Simulation summary

formula  symmetry  system  theory  remark  result
CoNiGeSi  P21/m  (001) surface, 17.6 Å film  DFT (LDA)  -  average DOS within approximately ±0.2 eV of the Fermi level 0.537 states/eV per atom
ThSi2-type BaGe₂  -  -  PW91  -  average DOS within approximately ±0.2 eV of the Fermi level 0.374 states/eV per atom
(112̄0)-oriented TaC surface  #194  5.6 Å thick film  DFT-PBEsol  -  average DOS within approximately ±0.2 eV of the Fermi level 0.417 states/eV per atom
CoNiGe2  Pmn21  (010) surface, 21.3 Å film  DFT (r2SCAN)  -  average DOS within approximately ±0.2 eV of the Fermi level 0.504 states/eV per atom
PdPtF6  R-3  -  DFT-PBEsol  -  average DOS within approximately ±0.2 eV of the Fermi level 1.234 states/eV per atom
(112̄0)-oriented FeCuSe₂ surface  #156  5.9 Å thick film  DFT-PBE  -  average DOS within approximately ±0.2 eV of the Fermi level 0.496 states/eV per atom; near-E_F spin polarization 64.69 %; largest atomic spin magnetic moment 2.543 μB
ordered FeS₀.₅Se₀.₅  #99  -  DFT (LDA)  -  average DOS within approximately ±0.2 eV of the Fermi level 0.650 states/eV per atom; average band velocity magnitude at E_F 2.777 10⁵ m/s
(001)-oriented NbTi₄N₅ surface  #71  22.8 Å thick film  DFT-PBE  -  average DOS within approximately ±0.2 eV of the Fermi level 0.457 states/eV per atom
(100)-oriented Fe₂YSi₂ surface  #139  9.8 Å thick film  DFT (r2SCAN)  doubtful  average DOS within approximately ±0.2 eV of the Fermi level 0.946 states/eV per atom
NiIrSi2  Pmn21  (100) surface, 6.9 Å film  DFT (r2SCAN)  -  average DOS within approximately ±0.2 eV of the Fermi level 0.484 states/eV per atom
Nb  -  slab cut parallel to the (110) plane, t ≈ 9 Å, outermost Nb atoms replaced with W  DFT-PBEsol  -  average DOS within approximately ±0.2 eV of the Fermi level 0.869 states/eV per atom
TiTaC2  R-3m  (10-10) surface, 4.5 Å film  DFT (LDA)  -  average DOS within approximately ±0.2 eV of the Fermi level 0.718 states/eV per atom
(112̄0)-oriented NbTiCN surface  #160  6.1 Å thick film  DFT (r2SCAN)  -  average DOS within approximately ±0.2 eV of the Fermi level 0.436 states/eV per atom
Au2PbP2  Cmcm  (110) surface, 6.4 Å film  DFT (LDA)  -  average DOS within approximately ±0.2 eV of the Fermi level 0.373 states/eV per atom
(101̄0)-oriented 1T-NiTe₂ surface  #164  16.6 Å thick film  DFT-PBEsol  -  average DOS within approximately ±0.2 eV of the Fermi level 0.556 states/eV per atom
(110)-oriented β-CuPd surface  -  10.7 Å thick film  WC  doubtful  average DOS within approximately ±0.2 eV of the Fermi level 0.764 states/eV per atom
(010)-oriented V₂Hf₂CN₃ surface  #12  6.1 Å thick film  DFT-PBEsol  -  average DOS within approximately ±0.2 eV of the Fermi level 0.587 states/eV per atom
(010)-oriented ordered Hf₁.₅Ti₀.₅N surface  #38  3.7 Å thick film  revPBE  -  average DOS within approximately ±0.2 eV of the Fermi level 0.927 states/eV per atom
Zr3CN2  P-3m1  -  DFT-PBEsol  -  average DOS within approximately ±0.2 eV of the Fermi level 0.298 states/eV per atom
(0001)-oriented rhombohedral Bi surface  -  15.3 Å thick film  DFT-PBE  doubtful  average DOS within approximately ±0.2 eV of the Fermi level 0.122 states/eV per atom
CoPdAs  Pnma  (100) surface, 13.0 Å film  DFT-PBE  -  average DOS within approximately ±0.2 eV of the Fermi level 0.640 states/eV per atom
ZrPtSe2Te2  Pm  sheet, 2 layers  DFT (LDA)  -  average DOS within approximately ±0.2 eV of the Fermi level 0.189 states/eV per atom
(110)-oriented AlCoRhTi surface  #99  8.5 Å thick film  DFT (r2SCAN)  doubtful  average DOS within approximately ±0.2 eV of the Fermi level 0.314 states/eV per atom
(010)-oriented AgW₃ surface  #65  6.6 Å thick film  r2SCAN+rVV10  -  average DOS within approximately ±0.2 eV of the Fermi level 0.822 states/eV per atom